First-principles data

Pb4SnSe4Te [Cm], (010) surface, 8.7 Å film by BEEF-vdW → ionization potential 4.73 eV
hafnium germanate [P4/nbm, tetragonal], (100)-oriented surface, slab thickness = 12.7 Å by TASK → ionization potential 7.82 eV
Cu$_{2}$GaAsSe$_{4}$ [I$\bar{4}$2m, tetragonal], (100)-oriented surface, slab thickness = 14.2 Å by r2SCAN meta-GGA → ionization potential 4.68 eV
titanium orthosilicate [P2$_{1}$/c, monoclinic], (001)-oriented surface, slab thickness = 9.5 Å by LAK → ionization potential 6.78 eV